First-principles data

Crystal & System & Functional & Remark & Result \\
\hline
a-InGaZnO (In:Ga:Zn = 2:1:3) & O atom (neighbours Ga at 1.91 Å (which has 4 O), Zn at 2.10 Å (4 O), Zn at 2.17 Å (4 O), In at 2.26 Å (5 O); 2.95 Å from the defect) at interstitial H (charge -1; as H on metal; nearest metals Zn at 1.7 Å, Zn at 1.8 Å, Zn at 1.9 Å, Ga at 3.5 Å and In at 3.5 Å) & r2SCAN & such values missed their lab check; a learned potential made the glass; usually not the lowest form at this charge; includes a lasting rearrangement of the glass; the sign means little, as η is near 1 & quadrupole coupling C_Q of ¹⁷O -3.48 MHz; field-gradient asymmetry η 0.87 \\
amorphous Ga-Zn mixed oxide with a molar Ga-to-Zn ratio of 5:1 & O atom (bonded to 2 Ga and 1 Zn; 2.42 Å from the defect) (the lower in coupling of 2 such) at interstitial H (charge -1; as a hydroxyl; nearest metals Ga at 2.5 Å, Zn at 2.6 Å, Ga at 2.7 Å, Zn at 2.8 Å and Ga at 3.0 Å) & LAK on r2SCAN geometries & such values missed their lab check; a learned potential made the glass; metals trap two of the electrons & quadrupole coupling C_Q of ¹⁷O 4.32 MHz \\
amorphous In-Zn mixed oxide with a molar In-to-Zn ratio of 2:1 & O atom (bonded to 2 In and 2 Zn; 2.85 Å from the defect) at an O vacancy holding one H (charge +1; as H on metal; the missing O was bonded to 1 In and 2 Zn; nearest metals Zn at 1.9 Å, In at 1.9 Å, Zn at 2.4 Å, In at 3.4 Å and In at 3.5 Å) & r2SCAN & such values missed their lab check; a learned potential made the glass & quadrupole coupling C_Q of ¹⁷O 3.84 MHz; field-gradient asymmetry η 0.24 \\
a-InGaZnO (In:Ga:Zn = 1:1:4) & O atom (bonded to 1 In, 1 Ga and 1 Zn at 1.88 to 2.16 Å), no defects, quench #6 & r2SCAN & such values missed their lab check; a learned potential made the glass & quadrupole coupling C_Q of ¹⁷O 2.83 MHz; field-gradient asymmetry η 0.72 \\
amorphous Ga-Zn mixed oxide with a molar Ga-to-Zn ratio of 1:5 & O atom (bonded to 4 Zn; 3.47 Å from the defect) at interstitial H (charge -1; as H on metal; nearest metals Zn at 1.7 Å, Zn at 1.7 Å, Ga at 2.9 Å, Zn at 3.2 Å and Zn at 3.2 Å) & LAK on r2SCAN geometries & such values missed their lab check; a learned potential made the glass; usually not the lowest form at this charge & quadrupole coupling C_Q of ¹⁷O -1.62 MHz \\
a-InGaZnO (In:Ga:Zn = 3:1:1) & O atom (bonded to 3 In; 3.11 Å from the defect) at interstitial H (charge -1; as H on metal; nearest metals Zn at 1.6 Å, In at 2.3 Å, In at 2.6 Å, Zn at 3.7 Å and Ga at 3.7 Å) & r2SCAN & such values missed their lab check; a learned potential made the glass; usually not the lowest form at this charge; includes a lasting rearrangement of the glass & quadrupole coupling C_Q of ¹⁷O 4.00 MHz; field-gradient asymmetry η 0.82 \\
amorphous In-Ga mixed oxide with a molar In-to-Ga ratio of 1:2 & O atom (bonded to 2 In and 1 Ga; 3.07 Å from the defect) at an O vacancy holding one H (charge +1; as H on metal; the missing O was bonded to 2 In and 1 Ga; nearest metals Ga at 1.9 Å, In at 2.7 Å, Ga at 3.0 Å, Ga at 3.2 Å and In at 3.2 Å) & HSE06 on r2SCAN geometries & such values missed their lab check; a learned potential made the glass & quadrupole coupling C_Q of ¹⁷O 6.17 MHz \\
amorphous Ga-Zn mixed oxide with a molar Ga-to-Zn ratio of 2:1 & O atom (bonded to 2 Ga and 1 Zn; 3.63 Å from the defect) at interstitial H (charge -1; as H on metal; nearest metals Ga at 1.6 Å, Ga at 2.7 Å, Zn at 3.0 Å, Zn at 3.0 Å and Ga at 3.1 Å) & HSE06 on r2SCAN geometries & such values missed their lab check; a learned potential made the glass; usually not the lowest form at this charge & quadrupole coupling C_Q of ¹⁷O 4.58 MHz \\
amorphous In-Ga oxide (In:Ga = 3:1) & O atom (bonded to 2 In and 1 Ga; 2.44 Å from the defect) (the lower in coupling of 2 such) at interstitial H (charge -1; as H on metal; nearest metals In at 2.0 Å, In at 2.1 Å, In at 2.1 Å, In at 2.4 Å and In at 4.0 Å) & r2SCAN & such values missed their lab check; a learned potential made the glass; usually not the lowest form at this charge & quadrupole coupling C_Q of ¹⁷O 4.81 MHz; field-gradient asymmetry η 0.35 \\
a-InGaZnO (In:Ga:Zn = 1:3:6) & O atom (bonded to 2 Ga and 1 Zn; 3.17 Å from the defect) at an O vacancy (charge +2; the missing O was bonded to 1 Ga and 3 Zn; nearest metals Zn at 2.0 Å, Zn at 2.1 Å, Zn at 2.1 Å, Ga at 2.5 Å and Zn at 3.2 Å) & r2SCAN & such values missed their lab check; a learned potential made the glass & quadrupole coupling C_Q of ¹⁷O 5.18 MHz; field-gradient asymmetry η 0.43 \\
amorphous In-Ga-Zn oxide (In:Ga:Zn = 10:1:1) & O atom (bonded to 3 In and 1 Zn; 3.24 Å from the defect) at interstitial H (charge -1; as H on metal; nearest metals In at 1.9 Å, In at 2.2 Å, Ga at 2.9 Å, Zn at 2.9 Å and In at 3.1 Å) & r2SCAN & such values missed their lab check; a learned potential made the glass; usually not the lowest form at this charge & quadrupole coupling C_Q of ¹⁷O -1.75 MHz; field-gradient asymmetry η 0.59 \\
amorphous In-Ga-Zn oxide (In:Ga:Zn = 3:2:1) & O atom (bonded to 1 In and 2 Ga; 2.75 Å from the defect) at an O vacancy holding one H (charge +1; as H on metal; the missing O was bonded to 2 In and 2 Ga; nearest metals Ga at 1.8 Å, Ga at 2.1 Å, In at 2.5 Å, In at 2.6 Å and In at 3.6 Å) & HSE06 on r2SCAN geometries & such values missed their lab check; a learned potential made the glass & quadrupole coupling C_Q of ¹⁷O 4.24 MHz \\